Relaxed structures from a DFT study of these cases:
- cleavage on the (311) plane of Rh (Fm-3m)
- the (311) surface of Rh (Fm-3m); cut between atomic planes 1.15 Å apart

They can include metastable forms, forms that only their symmetry keeps from distorting, and reference structures, such as a clean host or a free molecule. Many lattices were held, and may come from another functional. Learned potentials proposed many of the starting structures, and made any amorphous part.

A slab (14 Rh atoms), relaxed in r2SCAN with the first 4 atoms held:
14
Lattice="2.6871 0 0 1.3436 4.4561 0 0 0 27.4" pbc="T T F"
Rh 1.345 1.215 11.979
Rh 1.345 3.646 13.125
Rh 2.688 1.62 14.271
Rh 2.688 4.051 15.417
Rh 2.684 2.405 6.406
Rh 1.34 0.395 7.365
Rh 1.341 2.856 8.568
Rh 2.686 0.812 9.705
Rh 2.686 3.239 10.826
Rh 1.347 2.027 16.57
Rh 1.347 4.454 17.691
Rh 2.692 2.41 18.828
Rh 1.349 0.415 20.031
Rh 1.349 2.861 20.99
